Computed values

| Compound | Space group | Case | Method | Theoretical Eg^dir [eV] |
|---|---|---|---|---|
| CuAu-ordered InAlAs2 | P-4m2 | at 2 GPa | PBEsol | 0.818 |
| HfPt2S2Se4 | P3m1 | -0.8% biaxial strain in the (0001) plane | sX-LDA | 1.204 |
| HfCs2O3 | P2_1/c, #14 | - | EV93 | 3.563 |
| MgZnNa4Si2Se8 | Amm2 | at 3 GPa | HSE06 | 2.387 |